Simulation summary

## amorphous InGaZnO4 of low density (5.53 g/cm³), Zn atom (bonded to 4 O at 1.91 to 2.06 Å), defect-free, quenched sample 6
r2SCAN with semicore states results
remark: such values missed their lab check; a learned potential made the glass
⁶⁷Zn NMR quadrupolar coupling parameter C_Q: -24.5 MHz

## diamond cubic elemental silicon in Fd3̄m, Zn at a substitutional site, charge 0, spin 1, about C3v symmetry, nucleus: Si with 4 Si at 2.35 to 2.36 Å, 6.01 Å from the atom with the most spin, mean of 3 alike
HSE06 results
remark: the ground state is unsure; sensitive to the k-mesh; the isotropic part lacks core polarization
weakest principal silicon-29 hyperfine coupling: -2.00 MHz
²⁹Si A-tensor principal component of second-largest magnitude: -2.11 MHz
silicon-29 hyperfine interaction along the principal axis of strongest coupling: -7.23 MHz

## B1-phase AlN with In occupying 50% of cation sites, relaxed lattice parameters and positions (zero stress), one Al₂₄In₂₄N₄₈ SQS, no configurational averaging
LDA results
remark: the same calculation in r2SCAN+rVV10 missed its lab check
energy relative to the wurtzite phase: 490.8 meV per formula unit

## Mo in Im-3m, Ag migration by the vacancy mechanism, on Mo's site, paired with a vacancy of Mo
r²SCAN results
remark: not checked against measurements
migration barrier in all three dimensions: 1.40 eV
highest transition-state energy among the impurity hops, referenced to the ground-state impurity–vacancy complex: 0.62 eV
impurity–vacancy binding energy (positive if attractive): 0.56 eV

## gaseous WHCl3
PBE0-D3(BJ) results
E(BS singlet) − E(triplet): 34.6 kJ/mol

## F solute at an asymmetric Σ75 (3 4̄ 0)/(2 1̄1 10) boundary (θ = 52.2°) in BCC W, lowest-energy decoration found, 2.66 solute atoms per nm²
RPBE results
remark: not checked against measurements; the solute changed the boundary's structure
per-solute average segregation energy vs. the ground-state site in bulk W, negative if bound: -4.02 eV

## clean ruthenium (0001) surface, reaction [C6H5N]H* + Ru(EtCp)(dmpd) → [C6H5N]Ru(EtCp)* + Hdmpd (Ru(EtCp)(dmpd) = (2,4-dimethylpentadienyl)(ethylcyclopentadienyl)ruthenium) at a full inhibitor layer of aniline (bound by aniline → C6H6N* + ½ H2; 1.9 per nm²), 10 Pa gas pressure, 1.57 nm² cell
transition-state theory on optB88-vdW//r2SCAN+rVV10 results
remark: not checked against measurements; with estimated vibrations
base-10 logarithm of the per-site net rate in s⁻¹ at 150 °C, assuming no competing reactions: -10.1
base-10 logarithm of the per-site net rate in s⁻¹ at 250 °C, assuming no competing reactions: -8.4
base-10 logarithm of the per-site net rate in s⁻¹ at 350 °C, assuming no competing reactions: -7.2

## gaseous Ga(OiPr)2, name: diisopropoxogallium
binary-encounter-Bethe (BEB) theory on Hartree-Fock orbitals with an ωB97M-V threshold results
remark: not checked against measurements
total electron-impact ionization cross section at 50 eV: 19.3 Å²
total electron-impact ionization cross section at 70 eV: 21.0 Å²
total electron-impact ionization cross section at 100 eV: 20.9 Å²
total electron-impact ionization cross section at 200 eV: 17.2 Å²
total electron-impact ionization cross section at 500 eV: 10.4 Å²
total electron-impact ionization cross section at 1000 eV: 6.46 Å²

## zircon-type hafnium(IV) silicate, interstitial C diffusion, path: the lowest for long-range travel along one line, charge -2
PBEsol results
remark: a rival form or path lies close; not checked against measurements
lowest principal value of the migration dipole tensor, P_saddle − ⟨P_ground⟩ with the ground state averaged over its orientations (positive when it dilates the lattice): -21.9 eV
second-largest eigenvalue of the migration dipole tensor P_sad − ⟨P_gs⟩, ground state averaged over its orientations, positive sign for dilation: -7.6 eV
largest principal value of the saddle-point elastic dipole tensor relative to the orientationally averaged ground-state dipole tensor (positive for lattice expansion): -0.2 eV

## monoclinic HfO2 in P21/c, Nb on Hf's site next to a vacancy of O, on the O site with 4 Hf neighbours at a mean 2.20 Å, net spin 1 μB at charge -2 and 2 μB at charge -3, in a metastable form at charge -3
HISS results
remark: such values missed their lab check
energy released on relaxing charge state -2 from the equilibrium geometry of charge state -3 to its own: 0.86 eV
electron–phonon coupling strength (Huang–Rhys factor) in charge state -2, from the geometry of charge state -3: 24
1D effective phonon energy ħΩ, charge -2, -2/-3 CCD: 28 meV
1D effective phonon energy ħΩ, charge -3, -2/-3 CCD: 28 meV

## Mo vacancy in a stack of amorphous Al2O3 between Mo(110) electrodes with 6.2 more O per nm², interface 1, first electrode layer from the oxide, 6 molybdenum and 3 oxygen neighbours, N = 8.9×10¹³ cm⁻²
r²SCAN results
remark: one site in one model; not checked against measurements
formation energy at the electrode's Fermi level (against bcc Mo): 1.34 eV

## hydroxylated α-Al2O3(0001), with 15.3 bridging OH per nm², reaction O-H* + Hf(NEtMe)4 → O-Hf(NEtMe)3* + HNEtMe (first ligand exchange), 1.37 nm² cell
RPBE//r2SCAN+rVV10 results
remark: r2SCAN+rVV10 missed its lab check on barriers; includes a rearrangement after desorption
energetic span δE, max(E_j − E_i) with state j after state i, desorption included: 2.10 eV

## aqueous cleavage of the As-O bond of As(OH)2-OAs(OH)2 (a cluster model of the native oxide of a III-V compound of As) by HF, direct reaction in 1 M etchant without forming an adduct, 3 extra explicit solvent waters
LC-ωPBE-D3(BJ)/SMD//B3LYP-D4 results
remark: this method missed its lab check; the change with temperature is unreliable
log10 of the pseudo-first-order Eyring rate constant per bond in s⁻¹ at 80 °C and 1 mol/L etchant: 0.5

## gas-phase dissociative electron attachment e⁻ + ZnMe(tBu) → ZnMe⁻ + tBu
B2GP-PLYP-D3(BJ)//ωB97X-D3(BJ) results
remark: not checked against measurements
E_th (thermochemical, 0 K): 1.77 eV

## removal of one chlorine atom from an isolated BCl(NH₃) molecule to leave B(NH₃)
CCSD(T)//ωB97X-D3(BJ) results
remark: not checked against measurements
BDE at 0 K: 4.88 eV

## wurtzite gallium mononitride, defect pair of a B-for-Ga substitution and a B-for-Ga substitution, charge +1, spin 1/2, about C1 symmetry, nucleus: B with 3 N at 1.52 to 1.53 Å, part of the defect, 2.92 Å from the atom with the most spin
r2SCAN on HSE06 geometries results
remark: in a test radical the isotropic part was over 25% off the all-electron value
¹¹B Fermi contact term A_iso: -0.34 MHz
b(¹¹B) (A∥ = a + 2b): 0.58 MHz